Simulation summary

## amorphous InGaZnO4 with a low mass density of 5.53 g cm⁻³, In atom (bonded to 5 O at 2.05 to 2.16 Å), melt-quench model no. 6, without defects
r²SCAN results
remark: such values missed their lab check, which had only other elements; a learned potential made the glass; the sign means little, as η is near 1
quadrupole coupling C_Q of ¹¹⁵In: 120 MHz
field-gradient asymmetry η: 0.91